According to DFT-HSE06, a Cu_i (q = 0) center in Al7Cu2Y2La (No. 12) (cell size N_atoms = 36) has a density of states within about 0.4 eV of the Fermi level of 0.299 states/eV per atom.
According to DFT-r2SCAN, ThSi2-type yttrium disilicide(110) (d_slab = 5.5 Å) has a surface energy of 0.81 J/m2.
At the r²SCAN+D3(BJ)-ATM level, PdTi2N(11-20) (No. 194) (d_slab = 5.9 Å) (remark: doubtful: it includes the strain energy of another functional's geometry) shows a surface energy of 2.44 J/m2.
At the DFT (LDA) level, HgCdS2(100) (No. 33) (d_slab = 3.6 Å) shows an ionization potential of 5.76 eV.
At the DFT-r2SCAN level, Nb3TaTi (No. 12) shows a lattice constant a of 13.93 Å, a lattice constant b of 4.616 Å, a lattice constant c of 5.768 Å, a density of 9.453 g/cm³, a mean distance to the nearest neighbour of 2.811 Å and a β of the conventional cell of 106.0 °.
According to WC, HgBaAsF(100) (No. 129) (d_slab = 8.9 Å) (remark: doubtful: it includes the strain energy of another functional's geometry) has a surface energy of 0.50 J/m2.
At the DFT-HSE06 level, chalcopyrite CuBSe2 (No. 122) shows a calculated widest gap near the Fermi level of 2.381 eV and a calculated gap between filled and empty levels of 2.381 eV.
At the HISS level, a P_S center in TiAg2MgS4 (No. 82) (1 out of 16) shows a calculated gap between filled and empty levels of 1.315 eV, a net spin moment of the cell of 1 μB and a largest spin moment on one atom of 0.380 μB.
At the PBEsol+DMFT level, a Ge_Ti center in L12 Co3Ti (25% Ge substitution) shows a largest lasting moment of a d shell in the paramagnet of 0.393 μB and a largest instantaneous moment of a d shell of 1.609 μB.
According to DFT-r2SCAN, MgZn2WN4 (I-42m) (remark: doubtful) has a hole mass (harmonic mean over directions) of 0.880 m_e.
According to r²SCAN+D3(BJ), PdV5(100) (No. 12) (d_slab = 13.3 Å) (remark: doubtful: it includes the strain energy of another functional's geometry) has a surface energy of 3.70 J/m2.
At the DD-RSH-CAM level, vanadium at the Zr position in Zr2N2O (No. 71) (with 10% vanadium and +3% equibiaxial strain parallel to (100) in the ordered crystal's frame) shows a calculated gap between filled and empty levels of 3.502 eV, a net spin moment of the cell of 1 μB and a largest spin moment on one atom of 1.047 μB.
According to HISS, Al3Ir (No. 194) has a density of states within about 0.4 eV of the Fermi level of 0.157 states/eV per atom.
At the DFT-r2SCAN level, the (110) surface of Au3InSb2 (I4/mmm) (11.2 Å film) shows a work function of 4.68 eV.
According to HSE12, a 2D slab of CoBr2 (cobaltous bromide) (No. 164) (1-layer-thick film) has an electron affinity of 3.49 eV.
According to DFT (LDA), a V_Li (q = 0) center (site 5 of 5) in Li8TeSe3O16 (No. 3) (cell size N_atoms = 28) has a net spin moment of the cell of 1 μB.
At the DFT-HSE06 level, AlBiO3 (No. 99) shows a calculated widest gap near the Fermi level of 2.945 eV and a calculated gap between filled and empty levels of 2.945 eV.
At the PBEsol+DMFT level, Ga2PdSc3(101) (No. 123) (d_slab = 12.6 Å) shows a calculated band gap of 0.00 eV.
At the DFT-r2SCAN level, a (001) slab of ZrTiO4 (zirconium titanate) (No. 12) (d_slab = 21.7 Å) shows an ionization potential of 6.48 eV.
According to r²SCAN+D3(BJ), InSbS (No. 12) has a volume of 29.6 Å³/atom.
According to DFT-r2SCAN, As substituting for Se in PdSe (P42/mmc) (6.25% As) has a density of states within about 0.4 eV of the Fermi level of 0.422 states/eV per atom.
According to PBEsol+DMFT, a Bi_Sb center in Co3La3Sb (No. 176) (1 out of 4) has a largest lasting moment of a d shell in the paramagnet of 0.629 μB and a largest instantaneous moment of a d shell of 1.553 μB.
According to DFT (LDA), B1 neptunium monoselenide(110) (d_slab = 10.1 Å) has a magnetic moment of 2.12 μB/atom.
At the DSH level, a Sb_Zn center in wurtzite-stannite CZSiS (1 out of 4) shows a calculated widest gap near the Fermi level of 1.276 eV, a calculated gap between filled and empty levels of 1.276 eV, a net spin moment of the cell of 1 μB and a largest spin moment on one atom of 0.330 μB. Experiment gives undoped Cu2ZnSiS4 (orthorhombic, wurtzite-derived, Pmn21) a band gap of 3.04 eV.
According to DFT-r2SCAN, NiGeO3(0001) (No. 148) (d_slab = 4.5 Å) has an electron affinity of 3.51 eV.
At the DFT-r2SCAN level, InTi4SiC2(11-20) (No. 187) (d_slab = 7.7 Å) shows a surface energy of 2.36 J/m2.
According to PET-OMAD-S (machine-learned potential), IrTiSr(100) (No. 129) (d_slab = 6.4 Å) has a surface energy of 1.17 J/m2.
At the HLE16 level, GeS2 (germanium disulphide) (No. 43) shows a calculated widest gap near the Fermi level of 2.774 eV and a calculated gap between filled and empty levels of 2.774 eV. When GeS2 (phase not stated) is measured, the band gap is 3.4 eV.
At the PBEsol+DMFT level, Al2FeMn(100) (No. 119) (d_slab = 5.4 Å) shows a largest lasting moment of a d shell in the paramagnet of 3.483 μB and a largest instantaneous moment of a d shell of 3.624 μB.
According to v2-sregTM, Pd5PtGeSi2(010) (No. 38) (d_slab = 5.6 Å) has a density of states within about 0.2 eV of the Fermi level of 0.257 states/eV per atom.
At the DFT-r2SCAN level, Ba4SO3 (No. 215) shows a shear modulus (Hill average) of 4.23 GPa, a Young's modulus (Hill average) of 12.29 GPa, a highest zone-centre vibration of the computed cell of 349.5 cm⁻¹, an energy of mixing from BaO and BaS in the F-43m structure of 50.14 meV/atom, a Poisson's ratio (Hill average) of 0.455 and a longitudinal speed of sound in a polycrystal of 3.379 km/s.
According to DFT-HSE06, GaLa3O(110) (No. 12) (d_slab = 12.4 Å) (remark: doubtful: it includes the strain energy of another functional's geometry) has a surface energy of 0.83 J/m2.